Calculated properties

crystal; space group; experimental value; functional; total magnetic moment per atom [Bohr magnetons per atom]
tetragonal Fe2B; -; saturation moment per atom = 1.27 μB (extrapolated to 0 K); PBEsol+SOC; 1.23
Sr2Cr3As2O2; No. 119; -; HSE06; 0.36